| Crystal | Space group | Case | Functional | Remark | Result |
|---|---|---|---|---|---|
| reaction of Pt(CH2CHCH2)2 with CH3SH to form Pt(CH2CHCH2)(CH3S) and CH3CHCH2 in the gas phase | - | - | transition-state theory with Eckart tunneling on ωB97M-V//ωB97X-D3(BJ) | this method missed its lab check on rates | log₁₀ reaction probability per collision (100 °C, high-pressure limit) -7.2; log₁₀ reaction probability per collision (200 °C, high-pressure limit) -6.8; log₁₀ reaction probability per collision (300 °C, high-pressure limit) -6.5; log₁₀ reaction probability per collision (400 °C, high-pressure limit) -6.3 |
| amorphous Ga-Zn oxide (Ga:Zn = 5:1) | - | O atom (neighbours Ga at 1.89 Å (which has 4 O), Ga at 1.93 Å (4 O), Ga at 2.07 Å (4 O); 3.15 Å from the defect) at an O vacancy (charge +2; the missing O was bonded to 2 Ga and 2 Zn; nearest metals Ga at 2.2 Å, Ga at 2.4 Å, Zn at 2.5 Å, Zn at 2.8 Å and Ga at 3.4 Å) | HSE06 on r2SCAN geometries | such values missed their lab check; a learned potential made the glass | C_Q (e²qQ/h) of ¹⁷O 6.21 MHz; η_Q 0.43 |
| reaction of WOF4 with H2O2 to form WO(OOH)F3 and HF in the gas phase | - | - | transition-state theory with Eckart tunneling on PW6B95-D3(BJ)//ωB97X-D3(BJ) | the same calculation in ωB97M-V missed its lab check on rates | log10 of the high-pressure-limit rate constant (cm³ molecule⁻¹ s⁻¹) at 100 °C -19.0; log10 of the high-pressure-limit rate constant (cm³ molecule⁻¹ s⁻¹) at 200 °C -17.9; log10 of the high-pressure-limit rate constant (cm³ molecule⁻¹ s⁻¹) at 300 °C -17.2; log10 of the high-pressure-limit rate constant (cm³ molecule⁻¹ s⁻¹) at 400 °C -16.6 |
| La substituted at the Hf position in non-crystalline Hf41Si11N48 | - | mean over sites | r2SCAN meta-GGA | not checked against measurements; a learned potential made the glass; some hops end in hardly any well; sites were chosen for an easy hop of the host's atom | hopping barrier to a neighbouring vacant Hf site 1.19 eV; vacancy-assisted diffusion activation energy measured from the Hf self-diffusion value (difference of migration barriers, less the binding to the vacancy) -1.35 eV |
| wurtzite gallium nitride | P6_3mc | substitutional Si impurity at the N site (SiN), neutral, 1 unpaired electron, 1e20 defects/cm³ | HSE06 (partly with r2SCAN force constants) + T-matrix and Boltzmann transport | the same calculation in r2SCAN missed its lab check; leaves out scattering by the defect's spin or reorientation; the change in the bonds probably reaches beyond the atoms calculated; from a small supercell, whose images affect the defect strongly | mean defect scattering rate of 1 THz phonons 1.2 ns⁻¹; mean defect scattering rate of 1.5 THz phonons 7.9 ns⁻¹; mean defect scattering rate of 2 THz phonons 40 ns⁻¹; mean defect scattering rate of 3 THz phonons 150 ns⁻¹; mean defect scattering rate of 4 THz phonons 170 ns⁻¹; mean defect scattering rate of 6 THz phonons 86 ns⁻¹ |
| H interstitial near the interfaces of Hf0.5Zr0.5O2 on SiO2 on Si(001) | - | 0.7 Å into the amorphous SiO2 from interface 1, the upper (001) face of Si against SiO2, bonded to 2 Si at charge +1, bonded to 1 Si at charge -1 | TASK | one site in one model; not converged with the cell's size; its depth differs with its charge; the same calculation in HSE06 missed its lab check | thermodynamic charge-state transition energy (+1/-1) from the top of the silicon valence band 0.47 eV |
| free monolayer of h-BN | - | recoil ejection of N from the surface, kick along the outward normal to the N atom, which has 3 N-B bonds to the surface and is outermost, 4.06 nm² cell at 0 K | HSE06 on r2SCAN geometries | not checked against measurements | unrelaxed removal energy of neutral N (all atoms fixed) 13.44 eV |
| amorphous indium zinc oxide with an atomic In:Zn ratio of 1:3 | - | O atom (bonded to 1 In and 3 Zn; 2.85 Å from the defect) at an O vacancy holding one H (charge +1; as H on metal; the missing O was bonded to 2 In and 2 Zn; nearest metals Zn at 1.9 Å, Zn at 2.2 Å, In at 2.4 Å, In at 2.4 Å and Zn at 3.1 Å) | HSE06 on r2SCAN geometries | such values missed their lab check; a learned potential made the glass | C_Q (e²qQ/h) of ¹⁷O -3.46 MHz |
| wurtzite zinc oxide | P6_3mc | substitutional Mn impurity at the Zn site (MnZn), neutral, 5 unpaired electrons, 1e20 defects/cm³, 300 K, relaxation-time approximation | HSE06 (partly with r2SCAN force constants) + T-matrix and Boltzmann transport | the same calculation in r2SCAN missed its lab check; leaves out scattering by the defect's spin or reorientation | phonon frequency at 50% thermal conductivity accumulation 2.1 THz; MFP below which phonons contribute 50% of the lattice thermal conductivity 170 nm |
| reaction cyclo[CH2CHCHCHCHCH]* → C6H6* + H* on Si/Ti-terminated C54-TiSi2(131) (axes a < b < c) | - | - | optB88-vdW//rev-vdW-DF2 | the same calculation in rev-vdW-DF2 missed its lab check | forward barrier E_a,fwd, referenced to the adsorbed reactant 0.69 eV |
| tantalum nitride | P-62m | one C atom captured by the N monovacancy, C next to 5 Ta, including the vacancy's formation, C taken from diamond, removed N referred to the pure element | RPBE on rescaled r2SCAN geometries | not checked against measurements | solution energy E_sol excluding zero-point energy 0.68 eV |
| cleavage of (CH3)3CNH2* into CH3C(CH2)(CH3)NH2* and H* on the (111) face of rhodium predosed with 2.5 Me-amd per square nanometre | - | 1.57 nm² cell, Me-amd: N,N'-dimethylacetamidinate | r2SCAN+rVV10//rev-vdW-DF2 | the same calculation in rev-vdW-DF2 missed its lab check on clean surfaces' barriers; the slab's lower magnetic state isn't used | forward barrier E_a,fwd, referenced to the adsorbed reactant 0.69 eV |
| hydroxylated α-Al2O3(0001) (15.3 bridging OH/nm²) | - | band of the C-H stretch of CH bonded to two C and Ru (5 modes per cell) at the reacting site after the step O-H* + RuCp2 → O-Ru(C5H5)* + CpH, 1.4 nm² cell | r2SCAN+rVV10 | such values missed their lab check in r2SCAN+rVV10; the product may have lower forms | minimum harmonic wavenumber among the band's modes 3168 cm-1; position of the band's highest-lying mode in the harmonic approximation 3209 cm-1 |
| initially bare hexagonal La2O3(0001) after adsorption of 7.5 HF per nm² | - | removal of one surface atom as H2O(g), 1.20 nm² cell | rev-vdW-DF2//r2SCAN+rVV10 | not checked against measurements; a rebuilt layer, which a real surface needn't reach; an upper bound | lowest removal energy found among the sites, with any ligands supplied by the surface 2.35 eV |
| NiSi2 | Fm-3m | C trapped at a vacancy of Ni, C next to 4 Si | r2SCAN meta-GGA | rough, from a coarse k-mesh | relaxation volume ΔV_rel 0.1 Å3 |
| dissociation of adsorbed SiBr2CH3 to adsorbed CH3 and SiBr2 on Si-terminated HfSi(210) (lattice constants b < c < a) | - | - | rev-vdW-DF2 | - | length of the breaking C-Si bond in the transition state 3.07 Å; imaginary frequency of the transition state (magnitude, rigid slab) 85 cm-1; Bader charge on the adsorbate in the transition state (net) -0.91 e; E_ZPE(TS) − E_ZPE(IS) -0.07 eV |